Relaxed structures from a DFT study of SiH3SiHSiH3 adsorbed on Co/Si-terminated CoSi(100) precovered with 4.3 PF3 per nm²

They can include metastable forms and reference structures, such as a clean host or a free molecule. Learned potentials proposed many of the starting structures, and made any amorphous part.

A slab (Co48F15H7P5Si51), relaxed in rev-vdW-DF2 with the first 48 atoms held:
126
Lattice="12.4992 0 0 -3.1248 9.3744 0 0 0 25" pbc="T T F"
Co 0 2.219 6
Co 6.25 2.219 6
Co 3.125 5.344 6
Co 9.374 5.344 6
Co 0 8.469 6
Co 6.25 8.469 6
Si 0.983 0 6.055
Si 7.232 0 6.055
Si 4.107 3.125 6.055
Si 10.357 3.125 6.055
Si 0.983 6.25 6.055
Si 7.232 6.25 6.055
Si 4.687 0.58 6.874
Si 10.937 0.58 6.874
Co 2.468 1.562 6.929
Co 8.718 1.562 6.929
Si 1.562 3.704 6.874
Si 7.812 3.704 6.874
Co -0.657 4.687 6.929
Co 5.593 4.687 6.929
Si -1.562 6.829 6.874
Si 4.687 6.829 6.874
Co 2.468 7.812 6.929
Co 8.718 7.812 6.929
Co 4.687 2.468 8.21
Co 10.937 2.468 8.21
Co 1.562 5.593 8.21
Co 7.812 5.593 8.21
Co -1.562 8.718 8.21
Co 4.687 8.718 8.21
Si 0.58 1.562 8.264
Si 6.829 1.562 8.264
Si 3.704 4.687 8.264
Si 9.954 4.687 8.264
Si 0.58 7.812 8.264
Si 6.829 7.812 8.264
Co 5.344 0 9.139
Co 11.594 0 9.139
Si 3.125 0.983 9.084
Si 9.374 0.983 9.084
Co 2.219 3.125 9.139
Co 8.469 3.125 9.139
Si 0 4.107 9.084
Si 6.25 4.107 9.084
Co -0.906 6.25 9.139
Co 5.344 6.25 9.139
Si 3.125 7.232 9.084
Si 9.374 7.232 9.084
Co 0.014 2.227 10.415
Co 6.272 2.216 10.415
Co 9.37 5.341 10.447
Co 3.138 5.355 10.417
Co 0.017 8.466 10.413
Co 6.257 8.462 10.43
Si 0.991 0.003 10.481
Si 4.118 3.135 10.476
Si 10.358 3.141 10.488
Si 7.234 6.234 10.523
Si 0.988 6.263 10.488
Si 4.104 9.372 10.493
Si 4.697 0.562 11.29
Si 10.961 0.58 11.27
Co 2.456 1.579 11.318
Co 8.71 1.562 11.33
Si 1.586 3.707 11.283
Si 7.829 3.694 11.324
Co -0.652 4.696 11.341
Co 5.612 4.67 11.333
Si -1.544 6.812 11.299
Si 4.7 6.801 11.307
Co 2.452 7.81 11.36
Co 8.715 7.802 11.356
Co 4.716 2.44 12.57
Co 10.981 2.457 12.581
Co 1.611 5.576 12.594
Co -1.516 8.692 12.585
Co 4.684 8.684 12.61
Si 0.608 1.527 12.834
Co 7.901 5.547 12.772
Si 6.826 7.81 12.789
Si 6.831 1.476 12.879
Si 10.004 4.594 12.903
Si 3.734 4.659 12.856
Si 0.588 7.746 12.901
Si 3.164 0.914 13.393
Si 9.464 0.858 13.379
Si 6.283 3.94 13.431
Si 0.095 4.005 13.419
Si 9.465 7.166 13.446
Co 2.244 3.035 13.55
Co 5.42 6.13 13.515
Si 3.156 7.139 13.508
Co 8.502 9.317 13.519
Co 8.476 2.946 13.573
Co -0.889 6.102 13.571
Co 2.165 9.292 13.558
Si 7.188 6.05 14.982
H 3.046 6.919 15.154
H 7.571 7.471 15.277
P 12.05 0.299 15.526
Si 4.663 6.784 15.495
P 5.168 0.142 15.618
P 8.752 2.732 15.602
P 2.573 3.372 15.564
P -0.874 6.174 15.631
F -0.535 1.798 16.023
H 4.901 8.176 15.971
F -2.111 9.361 16.041
F 4.065 3.34 16.098
F 2.205 4.806 16.131
F 3.763 0.537 16.245
F 9.087 1.3 16.223
F 6.003 1.296 16.294
F 9.918 3.526 16.311
F 10.267 6.471 16.403
F -0.001 7.261 16.369
F -0.422 4.947 16.515
F 1.928 2.547 16.737
F 7.643 3.076 16.675
H 4.383 5.897 16.659
F 2.384 8.416 16.708
F 8.167 9.042 16.762
Si 7.091 5.596 17.339
H 6.105 4.593 17.816
H 6.631 6.952 17.776
H 8.444 5.361 17.909

A slab (Co48F15H7P5Si51), relaxed in rev-vdW-DF2 with the first 48 atoms held:
126
Lattice="12.4992 0 0 -3.1248 9.3744 0 0 0 25" pbc="T T F"
Co 0 2.219 6
Co 6.25 2.219 6
Co 3.125 5.344 6
Co 9.374 5.344 6
Co 0 8.469 6
Co 6.25 8.469 6
Si 0.983 0 6.055
Si 7.232 0 6.055
Si 4.107 3.125 6.055
Si 10.357 3.125 6.055
Si 0.983 6.25 6.055
Si 7.232 6.25 6.055
Si 4.687 0.58 6.874
Si 10.937 0.58 6.874
Co 2.468 1.562 6.929
Co 8.718 1.562 6.929
Si 1.562 3.704 6.874
Si 7.812 3.704 6.874
Co -0.657 4.687 6.929
Co 5.593 4.687 6.929
Si -1.562 6.829 6.874
Si 4.687 6.829 6.874
Co 2.468 7.812 6.929
Co 8.718 7.812 6.929
Co 4.687 2.468 8.21
Co 10.937 2.468 8.21
Co 1.562 5.593 8.21
Co 7.812 5.593 8.21
Co -1.562 8.718 8.21
Co 4.687 8.718 8.21
Si 0.58 1.562 8.264
Si 6.829 1.562 8.264
Si 3.704 4.687 8.264
Si 9.954 4.687 8.264
Si 0.58 7.812 8.264
Si 6.829 7.812 8.264
Co 5.344 0 9.139
Co 11.594 0 9.139
Si 3.125 0.983 9.084
Si 9.374 0.983 9.084
Co 2.219 3.125 9.139
Co 8.469 3.125 9.139
Si 0 4.107 9.084
Si 6.25 4.107 9.084
Co -0.906 6.25 9.139
Co 5.344 6.25 9.139
Si 3.125 7.232 9.084
Si 9.374 7.232 9.084
Co 0.014 2.227 10.415
Co 6.272 2.216 10.415
Co 9.37 5.341 10.448
Co 3.137 5.355 10.417
Co 0.017 8.466 10.413
Co 6.257 8.462 10.43
Si 0.991 0.003 10.481
Si 4.118 3.135 10.476
Si 10.358 3.141 10.488
Si 7.234 6.234 10.523
Si 0.988 6.263 10.488
Si 4.104 9.372 10.493
Si 4.697 0.562 11.29
Si 10.961 0.58 11.27
Co 2.456 1.579 11.318
Co 8.71 1.562 11.33
Si 1.586 3.707 11.283
Si 7.829 3.694 11.324
Co -0.652 4.696 11.341
Co 5.612 4.67 11.333
Si -1.544 6.812 11.299
Si 4.699 6.801 11.307
Co 2.452 7.81 11.36
Co 8.715 7.802 11.356
Co 4.716 2.44 12.57
Co 10.981 2.457 12.581
Co 1.611 5.576 12.594
Co -1.516 8.692 12.584
Co 4.684 8.684 12.61
Si 0.608 1.527 12.834
Co 7.901 5.547 12.773
Si 6.826 7.81 12.789
Si 6.831 1.476 12.879
Si 10.004 4.593 12.903
Si 3.734 4.658 12.856
Si 0.588 7.746 12.901
Si 3.164 0.914 13.393
Si 9.464 0.858 13.379
Si 6.283 3.94 13.431
Si 0.094 4.005 13.419
Si 9.465 7.166 13.447
Co 5.42 6.13 13.514
Si 3.156 7.139 13.508
Co 8.503 9.318 13.518
Co 8.476 2.946 13.573
Co 2.244 3.035 13.55
Co -0.889 6.102 13.571
Co 2.166 9.292 13.558
Si 7.188 6.053 14.982
H 3.046 6.918 15.154
H 7.567 7.475 15.275
P 12.053 0.299 15.525
Si 4.662 6.784 15.495
P 5.17 0.144 15.618
P 8.755 2.732 15.602
P 2.573 3.372 15.564
P -0.873 6.176 15.63
F -0.533 1.798 16.024
H 4.9 8.177 15.97
F -2.106 9.363 16.037
F 4.066 3.341 16.098
F 2.206 4.807 16.131
F 3.767 0.541 16.247
F 9.093 1.301 16.223
F 6.008 1.297 16.291
F 9.923 3.527 16.307
F 10.269 6.475 16.404
F 0.001 7.265 16.366
F -0.42 4.951 16.517
F 1.93 2.548 16.738
F 7.649 3.076 16.678
H 4.385 5.898 16.659
F 2.386 8.419 16.709
F 8.174 9.04 16.763
Si 7.095 5.6 17.339
H 6.111 4.596 17.818
H 6.633 6.955 17.777
H 8.45 5.367 17.906

A slab (Co48F15H7P5Si51), relaxed in rev-vdW-DF2 with the first 48 atoms held:
126
Lattice="12.4992 0 0 -3.1248 9.3744 0 0 0 25" pbc="T T F"
Co 0 2.219 6
Co 6.25 2.219 6
Co 3.125 5.344 6
Co 9.374 5.344 6
Co 0 8.469 6
Co 6.25 8.469 6
Si 0.983 0 6.055
Si 7.232 0 6.055
Si 4.107 3.125 6.055
Si 10.357 3.125 6.055
Si 0.983 6.25 6.055
Si 7.232 6.25 6.055
Si 4.687 0.58 6.874
Si 10.937 0.58 6.874
Co 2.468 1.562 6.929
Co 8.718 1.562 6.929
Si 1.562 3.704 6.874
Si 7.812 3.704 6.874
Co -0.657 4.687 6.929
Co 5.593 4.687 6.929
Si -1.562 6.829 6.874
Si 4.687 6.829 6.874
Co 2.468 7.812 6.929
Co 8.718 7.812 6.929
Co 4.687 2.468 8.21
Co 10.937 2.468 8.21
Co 1.562 5.593 8.21
Co 7.812 5.593 8.21
Co -1.562 8.718 8.21
Co 4.687 8.718 8.21
Si 0.58 1.562 8.264
Si 6.829 1.562 8.264
Si 3.704 4.687 8.264
Si 9.954 4.687 8.264
Si 0.58 7.812 8.264
Si 6.829 7.812 8.264
Co 5.344 0 9.139
Co 11.594 0 9.139
Si 3.125 0.983 9.084
Si 9.374 0.983 9.084
Co 2.219 3.125 9.139
Co 8.469 3.125 9.139
Si 0 4.107 9.084
Si 6.25 4.107 9.084
Co -0.906 6.25 9.139
Co 5.344 6.25 9.139
Si 3.125 7.232 9.084
Si 9.374 7.232 9.084
Co 0.015 2.227 10.415
Co 6.272 2.216 10.415
Co 9.37 5.341 10.448
Co 3.137 5.355 10.417
Co 0.017 8.466 10.413
Co 6.257 8.462 10.43
Si 0.991 0.003 10.481
Si 4.118 3.135 10.476
Si 10.358 3.141 10.488
Si 7.234 6.233 10.523
Si 0.988 6.263 10.488
Si 4.104 9.372 10.493
Si 4.697 0.562 11.29
Si 10.961 0.58 11.27
Co 2.456 1.579 11.318
Co 8.71 1.562 11.33
Si 1.586 3.707 11.283
Si 7.829 3.694 11.324
Co -0.652 4.696 11.341
Co 5.612 4.67 11.333
Si -1.544 6.812 11.299
Si 4.699 6.801 11.307
Co 2.452 7.81 11.36
Co 8.715 7.802 11.356
Co 4.716 2.44 12.57
Co 10.981 2.457 12.581
Co 1.611 5.576 12.594
Co -1.516 8.692 12.584
Co 4.684 8.684 12.61
Si 0.608 1.527 12.834
Co 7.901 5.547 12.773
Si 6.826 7.81 12.788
Si 6.831 1.476 12.879
Si 10.004 4.593 12.903
Si 3.734 4.658 12.856
Si 0.588 7.746 12.901
Si 3.164 0.914 13.393
Si 9.464 0.858 13.379
Si 6.283 3.94 13.431
Si 0.094 4.005 13.419
Si 9.465 7.166 13.447
Co 5.42 6.13 13.514
Si 3.156 7.139 13.507
Co 8.503 9.317 13.518
Co 8.476 2.946 13.573
Co 2.244 3.035 13.55
Co -0.889 6.102 13.571
Co 2.166 9.292 13.558
Si 7.188 6.053 14.981
H 3.046 6.918 15.154
H 7.566 7.476 15.275
P 12.053 0.299 15.525
Si 4.662 6.784 15.495
P 5.17 0.144 15.618
P 8.755 2.732 15.602
P 2.573 3.372 15.564
P -0.873 6.176 15.631
F -0.533 1.797 16.024
H 4.901 8.176 15.971
F -2.106 9.363 16.037
F 4.066 3.34 16.098
F 2.206 4.806 16.132
F 3.766 0.54 16.247
F 9.092 1.3 16.222
F 6.007 1.298 16.291
F 9.923 3.527 16.308
F 10.27 6.475 16.404
F 0.002 7.264 16.367
F -0.42 4.951 16.516
F 1.93 2.547 16.738
F 7.649 3.076 16.678
H 4.385 5.897 16.659
F 2.387 8.419 16.709
F 8.174 9.04 16.763
Si 7.096 5.6 17.338
H 6.112 4.596 17.818
H 6.633 6.955 17.776
H 8.451 5.367 17.906

A slab (Co48F15H7P5Si51), relaxed in rev-vdW-DF2 with the first 48 atoms held:
126
Lattice="12.4992 0 0 -3.1248 9.3744 0 0 0 25" pbc="T T F"
Co 0 2.219 6
Co 6.25 2.219 6
Co 3.125 5.344 6
Co 9.374 5.344 6
Co 0 8.469 6
Co 6.25 8.469 6
Si 0.983 0 6.055
Si 7.232 0 6.055
Si 4.107 3.125 6.055
Si 10.357 3.125 6.055
Si 0.983 6.25 6.055
Si 7.232 6.25 6.055
Si 4.687 0.58 6.874
Si 10.937 0.58 6.874
Co 2.468 1.562 6.929
Co 8.718 1.562 6.929
Si 1.562 3.704 6.874
Si 7.812 3.704 6.874
Co -0.657 4.687 6.929
Co 5.593 4.687 6.929
Si -1.562 6.829 6.874
Si 4.687 6.829 6.874
Co 2.468 7.812 6.929
Co 8.718 7.812 6.929
Co 4.687 2.468 8.21
Co 10.937 2.468 8.21
Co 1.562 5.593 8.21
Co 7.812 5.593 8.21
Co -1.562 8.718 8.21
Co 4.687 8.718 8.21
Si 0.58 1.562 8.264
Si 6.829 1.562 8.264
Si 3.704 4.687 8.264
Si 9.954 4.687 8.264
Si 0.58 7.812 8.264
Si 6.829 7.812 8.264
Co 5.344 0 9.139
Co 11.594 0 9.139
Si 3.125 0.983 9.084
Si 9.374 0.983 9.084
Co 2.219 3.125 9.139
Co 8.469 3.125 9.139
Si 0 4.107 9.084
Si 6.25 4.107 9.084
Co -0.906 6.25 9.139
Co 5.344 6.25 9.139
Si 3.125 7.232 9.084
Si 9.374 7.232 9.084
Co 0.011 2.231 10.425
Co 6.272 2.22 10.418
Co 3.13 5.343 10.424
Co 9.389 5.341 10.418
Co 0.009 8.467 10.418
Co 6.266 8.478 10.416
Si 0.983 0.006 10.491
Si 7.239 0.011 10.488
Si 4.113 3.125 10.483
Si 10.361 3.137 10.501
Si 0.974 6.244 10.501
Si 7.242 6.249 10.489
Si 4.703 0.552 11.293
Si 10.96 0.573 11.302
Co 2.465 1.559 11.34
Si 1.57 3.685 11.309
Si 7.84 3.683 11.306
Co 5.594 4.694 11.321
Si -1.563 6.804 11.313
Si 4.706 6.826 11.276
Co 2.457 7.805 11.336
Co 8.717 7.806 11.32
Co 8.718 1.56 11.361
Co -0.668 4.685 11.38
Co 4.744 2.425 12.578
Co 10.972 2.464 12.605
Co 1.585 5.554 12.617
Co 7.861 5.555 12.607
Co -1.528 8.695 12.591
Co 4.726 8.692 12.587
Si 3.729 4.628 12.825
Si 0.6 1.52 12.913
Si 6.837 1.468 12.877
Si 0.581 7.731 12.867
Si 6.86 7.757 12.856
Si 9.965 4.61 12.95
Si 3.202 0.875 13.424
Si 6.305 4.022 13.399
Si 3.208 7.109 13.391
Si 9.496 0.867 13.451
Co 2.308 2.998 13.534
Si 0.087 3.995 13.539
Co 5.361 6.144 13.52
Si 9.411 7.187 13.453
Co 8.471 9.279 13.511
Co 8.443 2.951 13.599
Co -0.915 6.136 13.574
Co 2.215 9.207 13.565
H -0.123 3.534 15.327
P 2.771 3.317 15.524
P 5.559 6.463 15.55
P 8.153 2.772 15.64
P -1.034 6.409 15.622
P 2.269 9.034 15.624
Si 12.08 0.407 15.707
H 1.069 0.402 15.88
F 4.289 3.509 15.923
F 6.012 7.906 16.018
F 6.666 2.525 16.132
F 2.226 4.621 16.222
F -0.837 7.862 16.208
F 10.072 6.107 16.316
F 1.833 7.656 16.274
F 8.797 1.568 16.448
F 6.595 5.644 16.405
F 3.631 9.17 16.404
F 4.524 0.594 16.549
Si -0.643 2.609 16.476
F 4.333 6.323 16.531
F 2.429 2.303 16.68
H 10.56 3.262 16.737
F 8.474 3.919 16.669
F -0.142 5.666 16.688
H 0.224 2.93 17.646
H 8.257 7.298 17.751
Si 8.308 8.786 17.763
H 7.001 9.315 18.252
H 9.376 9.22 18.719

A slab (Co48F15H7P5Si51), relaxed in rev-vdW-DF2 with the first 48 atoms held:
126
Lattice="12.4992 0 0 -3.1248 9.3744 0 0 0 25" pbc="T T F"
Co 0 2.219 6
Co 6.25 2.219 6
Co 3.125 5.344 6
Co 9.374 5.344 6
Co 0 8.469 6
Co 6.25 8.469 6
Si 0.983 0 6.055
Si 7.232 0 6.055
Si 4.107 3.125 6.055
Si 10.357 3.125 6.055
Si 0.983 6.25 6.055
Si 7.232 6.25 6.055
Si 4.687 0.58 6.874
Si 10.937 0.58 6.874
Co 2.468 1.562 6.929
Co 8.718 1.562 6.929
Si 1.562 3.704 6.874
Si 7.812 3.704 6.874
Co -0.657 4.687 6.929
Co 5.593 4.687 6.929
Si -1.562 6.829 6.874
Si 4.687 6.829 6.874
Co 2.468 7.812 6.929
Co 8.718 7.812 6.929
Co 4.687 2.468 8.21
Co 10.937 2.468 8.21
Co 1.562 5.593 8.21
Co 7.812 5.593 8.21
Co -1.562 8.718 8.21
Co 4.687 8.718 8.21
Si 0.58 1.562 8.264
Si 6.829 1.562 8.264
Si 3.704 4.687 8.264
Si 9.954 4.687 8.264
Si 0.58 7.812 8.264
Si 6.829 7.812 8.264
Co 5.344 0 9.139
Co 11.594 0 9.139
Si 3.125 0.983 9.084
Si 9.374 0.983 9.084
Co 2.219 3.125 9.139
Co 8.469 3.125 9.139
Si 0 4.107 9.084
Si 6.25 4.107 9.084
Co -0.906 6.25 9.139
Co 5.344 6.25 9.139
Si 3.125 7.232 9.084
Si 9.374 7.232 9.084
Co 0.014 2.228 10.417
Co 6.261 2.207 10.411
Co 3.144 5.356 10.423
Co 9.386 5.351 10.427
Co 0.012 8.466 10.418
Co 6.261 8.467 10.434
Si 4.112 3.134 10.475
Si 10.361 3.145 10.486
Si 0.99 6.265 10.495
Si 7.236 6.251 10.497
Si -2.14 9.372 10.494
Si 4.104 9.37 10.497
Si 4.694 0.555 11.29
Si 10.959 0.591 11.269
Co 2.449 1.581 11.323
Co 8.7 1.569 11.337
Si 1.585 3.714 11.285
Si 7.817 3.663 11.288
Co -0.649 4.703 11.345
Co 5.598 4.682 11.337
Si -1.547 6.816 11.307
Si 4.708 6.811 11.306
Co 2.455 7.811 11.366
Co 8.716 7.794 11.39
Co 4.699 2.426 12.566
Co 10.967 2.477 12.59
Co 7.872 5.468 12.613
Co 1.621 5.585 12.612
Co -1.531 8.687 12.607
Co 4.686 8.677 12.622
Si 0.602 1.54 12.842
Si 6.84 7.832 12.806
Si 6.832 1.477 12.889
Si 9.988 4.624 12.883
Si 3.747 4.671 12.858
Si 0.577 7.752 12.911
Si 3.152 0.91 13.398
Si 9.447 0.886 13.379
Si 6.241 3.903 13.415
Si 0.091 4.013 13.419
Co 5.504 6.143 13.549
Si 3.153 7.154 13.527
Si 9.44 7.156 13.536
Co 8.478 9.346 13.496
Co 2.245 3.047 13.551
Co 8.444 2.997 13.642
Co -0.902 6.111 13.592
Co 2.169 9.288 13.564
Si 7.341 5.74 14.813
H 8.677 6.848 14.994
H 3.105 6.935 15.193
P 12.024 0.222 15.5
Si 4.721 6.813 15.492
P 5.176 0.173 15.616
P 2.573 3.372 15.565
P -0.729 6.118 15.647
P 8.774 2.7 15.657
H 4.986 8.198 15.973
F -2.145 9.274 16.035
F 11.908 1.664 16.131
F 4.057 3.299 16.115
F 2.26 4.816 16.138
F 9.11 1.236 16.205
F 5.923 1.417 16.235
F 3.752 0.462 16.262
F 0.336 7.067 16.331
F 9.973 3.455 16.354
F -0.341 4.808 16.445
F -1.951 6.52 16.575
F 8.113 8.823 16.638
F 1.891 2.557 16.724
H 4.503 5.915 16.662
F 2.516 8.524 16.735
F 7.72 3.001 16.8
Si 7.264 5.64 17.215
H 6.798 7.021 17.531
H 6.239 4.683 17.698
H 8.606 5.409 17.802

A slab (Co48F15P5Si48), relaxed in rev-vdW-DF2 with the first 48 atoms held:
116
Lattice="12.4992 0 0 -3.1248 9.3744 0 0 0 25" pbc="T T F"
Co 0 2.219 6
Co 6.25 2.219 6
Co 3.125 5.344 6
Co 9.374 5.344 6
Co 0 8.469 6
Co 6.25 8.469 6
Si 0.983 0 6.055
Si 7.232 0 6.055
Si 4.107 3.125 6.055
Si 10.357 3.125 6.055
Si 0.983 6.25 6.055
Si 7.232 6.25 6.055
Si 4.687 0.58 6.874
Si 10.937 0.58 6.874
Co 2.468 1.562 6.929
Co 8.718 1.562 6.929
Si 1.562 3.704 6.874
Si 7.812 3.704 6.874
Co -0.657 4.687 6.929
Co 5.593 4.687 6.929
Si -1.562 6.829 6.874
Si 4.687 6.829 6.874
Co 2.468 7.812 6.929
Co 8.718 7.812 6.929
Co 4.687 2.468 8.21
Co 10.937 2.468 8.21
Co 1.562 5.593 8.21
Co 7.812 5.593 8.21
Co -1.562 8.718 8.21
Co 4.687 8.718 8.21
Si 0.58 1.562 8.264
Si 6.829 1.562 8.264
Si 3.704 4.687 8.264
Si 9.954 4.687 8.264
Si 0.58 7.812 8.264
Si 6.829 7.812 8.264
Co 5.344 0 9.139
Co 11.594 0 9.139
Si 3.125 0.983 9.084
Si 9.374 0.983 9.084
Co 2.219 3.125 9.139
Co 8.469 3.125 9.139
Si 0 4.107 9.084
Si 6.25 4.107 9.084
Co -0.906 6.25 9.139
Co 5.344 6.25 9.139
Si 3.125 7.232 9.084
Si 9.374 7.232 9.084
Co 0.013 2.222 10.421
Co 6.266 2.208 10.413
Co 9.384 5.349 10.427
Co 3.141 5.352 10.426
Co 0.015 8.471 10.419
Co 6.261 8.47 10.425
Si 0.989 0.005 10.492
Si 7.234 0.001 10.502
Si 4.113 3.122 10.48
Si 10.358 3.133 10.49
Si 0.986 6.264 10.489
Si 7.236 6.251 10.5
Si 4.702 0.564 11.299
Si 10.955 0.569 11.294
Co 2.462 1.572 11.338
Co 8.715 1.563 11.343
Si 1.579 3.699 11.288
Si 7.825 3.689 11.306
Co -0.668 4.687 11.34
Co 5.61 4.654 11.289
Si -1.544 6.813 11.302
Si 4.703 6.815 11.299
Co 2.466 7.815 11.356
Co 8.713 7.815 11.353
Co 4.734 2.448 12.587
Co 10.982 2.448 12.596
Co 1.59 5.576 12.585
Co 7.854 5.571 12.627
Co -1.514 8.69 12.6
Co 4.737 8.713 12.623
Si 3.724 4.647 12.833
Si 0.609 1.505 12.871
Si 6.84 1.504 12.889
Si 9.968 4.61 12.892
Si 0.594 7.739 12.893
Si 6.861 7.755 12.904
Si 3.187 0.907 13.423
Si 9.467 0.887 13.425
Si 0.091 3.999 13.411
Si 6.304 4.04 13.415
Co 5.324 6.167 13.407
Si 9.453 7.14 13.437
Co 2.25 3.034 13.547
Si 3.22 7.139 13.456
Co 8.477 2.978 13.563
Co -0.896 6.1 13.57
Co 2.205 9.259 13.557
Co 8.504 9.267 13.551
P 5.372 0.011 15.623
P 11.845 0.118 15.59
P 8.505 3.096 15.629
P 2.6 3.374 15.559
P -0.742 6.094 15.634
F 4.048 3.123 16.14
F 2.432 4.845 16.117
F 11.545 1.534 16.227
F -2.359 9.282 16.244
F 6.137 1.215 16.296
F 9.6 3.985 16.334
F 0.353 6.992 16.33
F 4.015 0.201 16.417
F 7.262 3.697 16.401
F -0.388 4.76 16.411
F 8.716 1.805 16.515
F -1.966 6.537 16.529
F 2.871 8.241 16.516
F 7.875 8.619 16.596
F 1.785 2.623 16.677
